[PBEsol ΔSCF on r²SCAN+rVV10 geometries] bare Rh(111) slab, surface Rh atom (bonded to 9 Rh, and to C and Al of the adsorbate; 0.2 Å above the adsorbate-free surface's top heavy atom; one of 2 alike) beside intact adsorbed AlMe3, adsorbed at an areal density of 1.01/nm² (remark: its lab check passed, but had no case like this): binding energy of the Rh 3d5/2 photoemission line (zero at the Fermi level, calibrated using one measured line) = 307.12 eV, Rh 3d5/2 core-level shift with respect to the substrate line = -0.09 eV